4H-silicon carbide (space group P6_3mc, No. 186), pair made of a carbon-on-silicon antisite and aluminum on the silicon site (C_Si–Al_Si), 4H polytype, -1 charge state, C1 symmetry
functional: RPBE at r2SCAN's lattice
mean separation of the defect's carbon atom from 3 neighbouring carbon atoms: 1.653 angstrom